cubic boron nitride by r²SCAN => electron effective mass 0.37 m_e